According to r²SCAN, InScS2 (No. 194) has a unit-cell edge length a of 3.738 angstrom, a unit cell dimension c of 14.89 angstrom, a calculated density of 4.127 g/cm^3 and a nearest-neighbor distance averaged over all atoms of 2.731 angstrom.
According to optPBE-vdW, PbCaBa2Se4 (No. 10) has an average volume per atom of 32.6 A^3/atom.